DFT results

r2SCAN+rVV10 gives Bi<sub>4</sub>O<sub>2</sub>(SO<sub>4</sub>)S<sub>3</sub> (space group P-1) a density ρ of 7.14 g cm⁻³, an E<sub>hull</sub> (compound itself excluded from the hull) of 64 meV atom⁻¹ and an atomisation energy per atom of 3.92 eV per atom.

DFT (r2SCAN) gives ZrPdB (space group Cmcm) a density ρ of 8.40 g cm⁻³, an E<sub>hull</sub> (compound itself excluded from the hull) of 101 meV atom⁻¹, an atomisation energy per atom of 6.16 eV per atom and an electronic density of states at the Fermi level N(E<sub>F</sub>) of 0.41 per eV per atom.

r2SCAN+rVV10 predicts that B<sub>2</sub>SeS<sub>2</sub> (space group I-42d) (nonmagnetic calculation) has a density ρ of 2.78 g cm⁻³ and an atomisation energy per atom of 4.67 eV per atom.

DFT (r2SCAN) gives ScVCoB<sub>6</sub> (space group Pbam) a density ρ of 4.91 g cm⁻³, an E<sub>hull</sub> (compound itself excluded from the hull) of -4 meV atom⁻¹, an atomisation energy per atom of 6.32 eV per atom and an electronic density of states at the Fermi level N(E<sub>F</sub>) of 0.41 per eV per atom.

r2SCAN+rVV10 gives BiSnCl<sub>5</sub> (space group P6<sub>3</sub>/m) a density ρ of 4.50 g cm⁻³, an E<sub>hull</sub> (compound itself excluded from the hull) of 258 meV atom⁻¹ and an atomisation energy per atom of 2.76 eV per atom.

DFT (r2SCAN) predicts that RbTiTe<sub>2</sub> (space group C2/c) has a density ρ of 4.06 g cm⁻³, an E<sub>hull</sub> (compound itself excluded from the hull) of -2 meV atom⁻¹ and an atomisation energy per atom of 3.56 eV per atom.

r2SCAN+rVV10 gives Sc<sub>3</sub>BSe<sub>6</sub> (space group C2/m) a density ρ of 4.26 g cm⁻³ and an atomisation energy per atom of 4.92 eV per atom.

DFT (r2SCAN) predicts that Al<sub>3</sub>C (space group R-3m) (nonmagnetic calculation) has a density ρ of 2.49 g cm⁻³, an atomisation energy per atom of 4.45 eV per atom and an electronic density of states at the Fermi level N(E<sub>F</sub>) of 0.274 per eV per atom.